1. Ta2SnSiC4 (P3m1), 2 + 2 superlattice: PET-MAD-S 1.6 (machine-learned potential) E_form 0.19 eV/atom
2. tetragonal SrAl₄ (I4/mmm, no. 139): PET-OMAD-S (machine-learned potential) E_form -0.21 eV/atom
3. WO2, sheet: PBE0@PBE calculated E_gap 2.91 eV
4. tetragonal KLaHfSnO₆ (P4mm, no. 99), 1/1 SL: DFT-PBEsol (remark: doubtful) hole effective mass (harmonic mean over directions) 1.931 m0
5. HfNb2TiSi8 (Amm2): DFT-PBEsol E_form -0.57 eV/atom
6. monoclinic TaAsP (P2/c, no. 13), 2/2 SL: PET-OMAD-S (machine-learned potential) V/N 16.6 Å^3/atom
7. trigonal Hf₂Zr₂NbVN₆ (P3m1, no. 156), 1/1 SL: DFT-HSE06 (remark: not the ground state) max. atomic spin moment ms 1.869 Bohr magnetons
8. InScSTe₂, nanosheet: PBE+D3(BJ) (remark: doubtful) conduction band minimum below the vacuum level 4.63 eV
9. tetragonal Fe₂Co₂N (P4/mmm, no. 123): DFT-PBE DOS within ~0.4 eV of EF 1.019 states/eV per atom, spin polarization around the Fermi energy -50.59 %, max. atomic spin moment ms 2.370 Bohr magnetons
10. SnPbSi2Ge4 (P3m1), 1 + 1 superlattice: DFT-PBEsol E_form 0.18 eV/atom
11. Al2SbAs (P-4m2), 1 + 1 superlattice: DFT-PBE electron effective mass m* 0.11 m0
12. monoclinic ZrTiSiGe (Pm, no. 6): DFT-r2SCAN V/N 16.8 Å^3/atom
13. SnSSe, nanosheet, parallel bilayer, S-on-S stacking: DFT-PBE calculated minimum direct energy gap 1.186 eV
14. tetragonal BaPbHf₂O₆ (P4/mmm, no. 123): DFT-r2SCAN electron effective mass m* 0.82 m0
15. MoSeTe, nanosheet, 180°-twisted bilayer, Te-on-Mo stacking: PBE+SOC (remark: doubtful) conduction band minimum below the vacuum level 4.72 eV
16. ordered InSe₀.₅S₀.₅, nanosheet, parallel bilayer, Se-on-S stacking: DFT (LDA) (remark: doubtful) IP 6.34 eV